DFT results

Within PBEsol, Pd3Au2Al (space group Cmmm, no. 65) (-2% biaxial strain in the (001) plane) is found to have a density of states within about 0.4 eV of the Fermi level of 0.322 states/eV per atom, an energy relative to the unstrained cell of 3.792 meV/atom and a mean in-plane stress, positive in tension of -1.987 GPa. MgHf2Pt4Zn (space group R-3m) was studied in optB88-vdW, where its density of states within about 0.2 eV of the Fermi level equals 0.506 states/eV per atom. ScNi4Zn (space group F-43m) (+1.5% biaxial strain in the (001) plane, other dimensions held) was studied in HISS, where its calculated band gap equals 0.0 eV. Within r²SCAN, Sc6Zn6SnPb2 (space group C2/m, no. 12) (at 3 GPa) is found to have a lattice constant a of 7.859 Å, a lattice constant b of 13.51 Å, a lattice constant c of 5.382 Å, a density of 6.974 g/cm³, a mean distance to the nearest neighbour of 2.662 Å and a shortest distance from Zn to its first shell of neighbours of 2.448 Å.